DFT results

## Na2Au (I4/mcm)
r2SCAN meta-GGA results
EFG Vzz (Na): -1.38 ×10²¹ V/m²
quadrupole asymmetry parameter for sodium: 0.10
magnitude of CQ(Na): 3.48 MHz
highest ν_NQR(Na): 1.74 MHz

## KAg(NO3)2 (P21/c)
r2SCAN meta-GGA results
elastic modulus c46: 0.1 GPa

## CaHfRuO₆ (P3̄1c)
r2SCAN meta-GGA results
Hf 5d orbital occupancy per atom: 1.7
band center ε_5d − EF of occupied Hf states: -3.75 eV
Ru 4d orbital occupancy per atom: 5.4
band center ε_4d − EF of occupied Ru states: -4.87 eV
O 2p orbital occupancy per atom: 4.9
band center ε_2p − EF of occupied O states: -2.80 eV

## La₂Bi (I4/mmm)
r²SCAN+rVV10 results
density: 7.96 g/cc

## LiCuIn₂Te₄ (I4̄)
r²SCAN+rVV10 results
mean Bader effective charge QB of Li: 0.87 e
mean Bader effective charge QB of Cu: 0.23 e
mean Bader effective charge QB of In: 0.82 e
mean Bader effective charge QB of Te: -0.69 e

## Mg2Pd8Sb (Immm)
r2SCAN meta-GGA results
real part of the relative permittivity at 633 nm: -7.8
Im(ε) at 633 nm: 17

## YZnSi (I4₁md)
r2SCAN meta-GGA results
400–700 nm absorption cross section per volume of a sphere in water in the small-particle limit: 14 μm²/μm³
700–1350 nm absorption cross section per volume of a sphere in water in the small-particle limit: 8.2 μm²/μm³

## Pd₈Ge (I4/mmm)
r2SCAN meta-GGA results
E_f: -0.16 eV atom⁻¹

## TmNiP (P6₃/mmc)
r2SCAN meta-GGA results
elastic modulus c11: 268 GPa
elastic modulus c12: 116 GPa
elastic modulus c13: 92.5 GPa
elastic modulus c33: 164 GPa
elastic modulus c44: 76.2 GPa

## Ta3W2 (I4/mmm)
r2SCAN meta-GGA results
EFG Vzz (W): 1.13 ×10²¹ V/m²
quadrupole asymmetry parameter for tungsten: 0.00

## Ca3Cr2Si4O14 (C2/c)
r²SCAN+U results
density of states effective mass for electrons: 12 mₑ
effective density of states for electrons at T = 300 K: 1e+21 cm^-3
E(next same-spin CB) − E(lowest CB): 0.00 eV
energy of the opposite-spin conduction band minimum above the CBM: 0.03 eV
effective mass of holes: 6.0 mₑ
density of states effective mass of holes: 6.4 mₑ

## Ag₄OF (P2/m)
r2SCAN meta-GGA results
shortest Ag–O distance: 2.34 Å
shortest Ag–F distance: 2.40 Å

## CuZnCr4Te8 (F-43m)
r²SCAN+rVV10 results
magnetisation μ0M: 0.38 T
spin polarisation at the Fermi level: 42 %

## arsenic selenide (P3̄1c)
r²SCAN+rVV10 results
interband part of Im ε(ω) at a photon energy of 3 eV: 25
interband part of Im ε(ω) at a photon energy of 5 eV: 6.9

## YRuPd2Ga4 (R-3m)
r2SCAN meta-GGA results
remark: metallic, and in good metals electrons carry most of the heat
Pugh's ratio B/G: 2.38
longitudinal sound velocity: 4.66 km s⁻¹
transverse wave speed cT: 2.42 km s⁻¹
mean acoustic wave velocity: 2.71 km s⁻¹
characteristic Debye temperature Θ: 315 K
minimal lattice thermal conductivity (k_min): 0.81 W/(m K)

## NaCrAs₂O₇ (C2)
r²SCAN+U shifted to the HSE06 gap results
direct optical absorption onset E_onset at 1 μm⁻¹: 4.73 eV
calculated energy difference ΔE (absorption onset minus band gap): 0.16 eV
direct optical absorption onset E_onset at 10 μm⁻¹: 5.76 eV
direct absorption coefficient at 589 nm: 0.00 per μm
ideal PCE at 0.5 μm absorber thickness (direct transitions only): 0.0 %

## Na₂MgPt₂O₆ (C2/m)
r2SCAN meta-GGA results
E_f: -1.49 eV atom⁻¹

## InTi₄S₈ (R3̄m)
r2SCAN meta-GGA results
elastic modulus c11: 133 GPa
elastic modulus c12: 24.9 GPa
elastic modulus c13: 6.4 GPa
elastic modulus c33: 26.4 GPa
elastic modulus c44: 19.1 GPa
elastic modulus c14: -4.8 GPa

## TlCaVS₄ (P2₁/m)
HSE06 hybrid DFT results
calculated minimum vertical gap between the valence and conduction bands: 2.31 eV
calculated band gap with SOC: 2.27 eV
calculated smallest same-k valence-to-conduction gap with SOC: 2.31 eV

## Rb2TiCl4 (I4/mmm)
r²SCAN+U+rVV10 results
energy above hull (E_hull): 4 meV per atom
density: 2.93 g/cc

## Ba3Lu2O5F2 (I4/mmm)
r2SCAN meta-GGA results
O 2p orbital occupancy per atom: 5.1
occupied O 2p band centre relative to the VBM: -1.79 eV
F 2p orbital occupancy per atom: 5.8
occupied F 2p band centre relative to the VBM: -4.35 eV

## SrCu₂Zn₁₀ (Fmmm)
r2SCAN meta-GGA results
mean Bader effective charge QB of Sr: 1.29 e
mean Bader effective charge QB of Cu: -0.27 e
mean Bader effective charge QB of Zn: -0.08 e

## Rb2Ag2ZrSeS3 (P1)
r²SCAN+rVV10 shifted to the HSE06 gap results
refractive index at 14° from [001] at a wavelength of 589 nm: 2.29
principal refractive index at 589 nm (20° from a): 2.36
refractive index for 589 nm light polarised at an angle of 26° to the b-axis: 2.37

## Ce₂Ni₄GeSi₃ (P4̄m2)
HSE06 hybrid DFT results
calculated Eg: 0.00 eV